First-principles data

r2SCAN run on low-density a-InGaZnO4 model with ρ = 5.53 g·cm⁻³, O atom (bonded to 2 In and 1 Ga; 2.80 Å from the defect) at an O vacancy holding one H (charge -1; as H on metal; the missing O was bonded to 2 In and 1 Ga; nearest metals In at 1.4 Å, In at 2.1 Å, Ga at 2.7 Å, Ga at 3.2 Å and Zn at 3.2 Å) (remark: such values missed their lab check; a learned potential made the glass; it may ionize in a larger cell; metals trap two of the electrons, and in HSE06 such forms are almost never as stable as charge +1) finished: ¹⁷O NMR quadrupolar coupling parameter C_Q = 4.22 MHz, quadrupolar asymmetry = 0.40